Compound  Space group  Method  Result
PdSe4S2Br2  P-1  r²SCAN+rVV10  mean Bader basin volume (Pd) 19.2 Å³; mean Bader basin volume (Se) 24.5 Å³; mean Bader basin volume (S) 26.7 Å³; mean Bader basin volume (Br) 33.0 Å³
potassium tricyanomethide  P-1  DFT (r2SCAN)  nearest neighbours (C–N) 1.16 Å; nearest neighbours (C–C) 1.40 Å; nearest neighbours (K–N) 2.86 Å
Mg4CuIn  C2/c  DFT (r2SCAN)  absorption of a small sphere in water (400 to 700 nm) 8.4 μm²/μm³; absorption of a small sphere in water (700 to 1350 nm) 2.2 μm²/μm³
C10H16Li4N2O10  P-1  r²SCAN+rVV10  hole mass (at 4° from the normal to the ac plane) 9.9 m_e; hole mass (at 15° from a) 19 m_e; hole mass (at 12° from c) 32 m_e
Sc3Pd2Ga9  Immm  DFT (r2SCAN)  electrons per atom (filled shells, Sc 3d) 1.9; band centre from the Fermi level (filled shells, Sc 3d) -2.33 eV; electrons per atom (filled shells, Pd 4d) 9.3; band centre from the Fermi level (filled shells, Pd 4d) -4.21 eV; electrons per atom (filled shells, Ga 4s) 1.0; band centre from the Fermi level (filled shells, Ga 4s) -7.71 eV
Pd8In2As  Immm  DFT (r2SCAN)  interband ε2 (3 eV) 9.5; interband ε2 (5 eV) 5.5
Ba3As2O6  P-1  DFT (r2SCAN)  mean Bader basin volume (Ba) 24.6 Å³; mean Bader basin volume (As) 18.7 Å³; mean Bader basin volume (O) 16.1 Å³
BaTaTeO6  P-31c  DFT (r2SCAN)  mean Bader charge (Ba) 1.72 e; mean Bader charge (Ta) 2.93 e; mean Bader charge (Te) 2.89 e; mean Bader charge (O) -1.26 e